Simulation summary

[r2SCAN+rVV10] clean (0001) facet of Ru, reaction C7H18NSi* → CH2* + C6H16NSi* at a full inhibitor layer of (diethylamino)trimethylsilane (bound by SiMe3(NEt2) → SiC7H18N* + ½ H2; 1.9 per nm²), 1.57 nm² cell: Bader charge of the reacting Ru atom at the transition state = 0.10 e, Bader charge of the reacting Si atom at the transition state = 2.66 e, Bader charge of the reacting C atom at the transition state = -0.90 e, Bader charge of the reacting N atom at the transition state = -1.40 e
[r2SCAN+rVV10] disordered RuO2 layer on Ru(0001), with 3.8 OH per nm² (a model of ruthenium's native oxide), reaction [C4H9S]* + MoCl5 → Cl* + [C4H9S]MoCl4 at a full inhibitor layer of butanethiol (bound by BuSH + OH* → C4H9S* + H2O; 3.8 per nm²), 1.57 nm² cell (remark: an unconfirmed saddle; one patch of a glass that a learned potential made): Bader charge of the reacting Ru atom at the transition state = 1.66 e, Bader charge of the reacting S atom at the transition state = -0.15 e, Bader charge of the reacting Mo atom at the transition state = 1.97 e, Bader charge of the reacting Cl atom at the transition state = -0.59 e
[r2SCAN+rVV10] Ru(C6H6)(chd)-exposed amorphous Al2O3 (7.2 OH·nm⁻²) carrying O-Ru(C6H6)(chd·H)* from reaction with O-H*, reaction Ru(C6H6)(chd·H)* + H2 → Ru(chd·H)(H2)* + C6H6 (with the co-reactant's H-H bond parted), 1.11 nm² cell (remark: one patch of a glass that a learned potential made; the slab has a lower form): Bader charge of the reacting Ru atom at the transition state = 0.87 e
[r2SCAN+rVV10] clean distorted cubic-phase TaN(100), reaction RuCpEt(CO)2 → Ru(C5H5)(CO)2* + Et* (RuCpEt(CO)2 = dicarbonyl(cyclopentadienyl)(ethyl)ruthenium), 1.54 nm² cell (remark: a structure isn't fully relaxed; the ideal slab's distortion is peculiar to this cell): Bader charge of the reacting Ru atom at the transition state = 0.76 e, Bader charge of the reacting C atom at the transition state = -0.42 e
[r2SCAN+rVV10] bare Cu(111), reaction Ru(chd)(CO)3 → Ru(chd)(CO)2* + CO* (Ru(chd)(CO)3 = tricarbonyl(1,3-cyclohexadiene)ruthenium) at a full inhibitor layer of 3-hexyne (bound by hexyne → C6H9* + ½ H2; 2.7 per nm²), 1.48 nm² cell: Bader charge of the reacting Ru atom at the transition state = 0.78 e, Bader charge of the reacting C atom at the transition state = 1.05 e